Simulation summary

Compound & Case & Method & Remark & Mn 2p3/2 photoelectron peak position on a vacuum-referenced binding-energy scale calibrated with one experimental line [eV] \\
\hline
gaseous dimanganese decacarbonyl (Mn2(CO)10) & Mn atom (bonded to 5 C and Mn; one of 2 alike), isolated, in vacuum & HSE06 ΔSCF on r2SCAN+rVV10 geometries & its lab check passed, but lacked some of these elements; its calibration, in a metal, may not carry over; less sure for a transition metal in a compound & 646.75 \\